DFT results

With HISS, we obtain for Cu substituting for In in Bi2Te3-type In2Te3 (R-3m) (1 in 14) a DOS near EF (about ±0.4 eV) of 0.303 states/eV per atom.